CsRbTe (F-43m); DFT-PBEsol; mean electronic dielectric constant ε_∞: 3.588; n_avg (long-wavelength limit, mean over directions): 1.894; birefringence (n_e − n_o): 0.000
CaPdPtGa2 (I-4m2), on the lattice of CaPdCuGa2; SCAN; DOS within ~0.2 eV of E_F: 0.463 states/eV per atom
Ga3NSb2 (I-4m2), on the lattice of In3NSb2; DFT-PBEsol; DOS within ~0.2 eV of E_F: 0.399 states/eV per atom
La2Sr2S3OCl2 (Pm); DFT-PBEsol; d_avg (Sr site to first-shell neighbours): 2.767 Å
ordered Ge0.5Si0.5O2 (Cmmm), -1% biaxial strain in the (001) plane; DFT-HSE06; computed band-gap energy: 5.4 eV
CaNiAgSi2 (I-4m2); DFT-HSE06; E_form: -0.3 eV atom⁻¹
Sn2CN4 (Aea2), -1.2% uniaxial strain along [001]; DFT-r2SCAN; E_strain: 0.715 meV atom⁻¹; σ (uniaxial, tension positive): -0.999 GPa
YBS3 (C2/m), +0.75% biaxial strain in the (001) plane; DFT-HSE06; unit-cell edge length a: 10.81 Å; lattice parameter b: 8.108 Å; lattice parameter c: 4.161 Å; ρ: 3.572 g cm⁻³; mean nearest-neighbour (NN) spacing: 2.088 Å; minimum first-shell distance around Y: 2.775 Å